## β-cadmium oxalate, P atom occupying a C lattice site, 1 of 8 replaced
r2SCAN+D3(BJ) results
net spin moment of the cell: 1 μB
largest spin moment on one atom: 0.181 μB

## ordered In0.5Ga0.5P0.25Sb0.75 in R-3m, No. 166
OFR2 results
calculated band gap: 0.00 eV

## MnAsSe2S2 in P-1, No. 2
r2SCAN+rVV10 results
calculated band gap: 0.00 eV

## Bi2Te3 in R3m, sheet, 1 layer
LDA results
calculated smallest direct gap: 1.143 eV
expt.: bulk Bi2Te3 (R-3m): smallest direct gap 0.18 eV